Simulation summary

Sc2O2Se (P-3m1), on the lattice of Tm2O2Se
functional: PBEsol
mean distance to the nearest neighbour: 2.308 Å
mean distance from the Sc site to its 4 nearest neighbours: 2.197 Å

GaNbF8 (Cmmm, #65)
functional: GW (G₀W₀@PBEsol)
calculated band gap: 7.78 eV